Simulation summary

When MoV (#65) (on the lattice of VAl) is calculated with GGA-PBEsol, the near-Fermi-level density of states (DOS, window half-width ≈ 0.2 eV) is 0.950 states/eV per atom and the average electron speed at the Fermi level is 4.983 10⁵ m/s.
We ran GGA-PBEsol on ZrMn2CdO6 (#146) and found that its mean atomic volume is 11 Å^3/atom.